Simulation summary

Al2Ga2N2PAs (space group Fmm2)
functional: LDA
density of electronic states g(E) within roughly 0.4 eV on either side of the Fermi level: 0.145 states/eV per atom